DFT results

compound, symmetry, theory, result
monoclinic Ca2N3V, #15, r²SCAN, band gap pressure coefficient 11.9 meV/GPa; theoretical V(dE_g/dV) -1.21 eV; theoretical direct-gap volume deformation potential a_V -1.27 eV; bulk modulus B 102 GPa
rhombohedral Cu3SSe3Ta, #160, r²SCAN, electron DOS effective mass 2.7 m_0; N_c at 300 K 1.1e+20 cm^-3; splitting between the lowest and second-lowest conduction bands 0.46 eV; hole mass 0.90 m_0; DOS effective mass m*_DOS (holes) 1.1 m_0; N_V (300 K) 2.9e+19 cm^-3
Cu2FeF6, P21/c, r²SCAN+U, elastic modulus c44 28.0 GPa; elastic modulus c55 23.1 GPa; elastic modulus c66 23.8 GPa; elastic modulus c15 0.7 GPa; elastic modulus c25 2.2 GPa; elastic modulus c35 2.9 GPa
monoclinic Ag3La2Ni2, #12, r²SCAN, unscreened Drude ħω_p 3.29 eV; smallest principal Drude plasma energy ħω_p 2.57 eV; lowest plasmon frequency 10.51 eV; plasmonic figure of merit −ε′/ε″ at 633 nm 0.06; total solar absorptance of an opaque surface 42 %; VLT (10 nm film) 22 %
monoclinic CP2Y6, #14, r²SCAN, density of states at the Fermi level 0.42 per eV per atom
Ca(HSeO3)2·H2O, P-1, r²SCAN, shear modulus 19.3 GPa; Young's modulus of elasticity 48.5 GPa; Poisson's ratio 0.25; theoretical density 3.18 g cm⁻³; bulk modulus B 32.1 GPa; universal anisotropic index 0.96
trigonal Br7Cr3S, #156, r²SCAN+U+rVV10, Curie point 70 K; magnetic transition temperature from mean-field theory (MFT) 223 K; Weiss temperature 223 K; magnon bandwidth W 62 meV; magnon stiffness constant D 36 meV Å²; exchange stiffness coefficient 0.47 pJ/m
monoclinic La6NP2Se3, #12, r²SCAN+rVV10, imaginary part of the interband dielectric function at 3 eV 4.6; imaginary part of the interband dielectric function at 5 eV 7.4